Q: What does r2SCAN+rVV10 give for the (101) surface of KTlBr4 (Pnna) (ending in Br over Tl, Br, Br, Br and K, from the bulk band edges)?
A: The electron affinity (EA) is 6.0 eV.